* hexagonal La₂O₃, copper atom occupying a lanthanum lattice site (CuLa), net spin 1 μB at charge +1 and 0 μB at charge 0: DD-r2SCAN + one-dimensional multiphonon theory with HSE06 coupling (remark: it has rearranged away from the named sites; the same atoms are lower as another defect; the host also self-traps holes; from an extrapolated curve; such values missed their lab check badly, and real capture can be far faster) direct multiphonon hole capture cross-section at 300 K, charge state 0 5.4e-15 cm²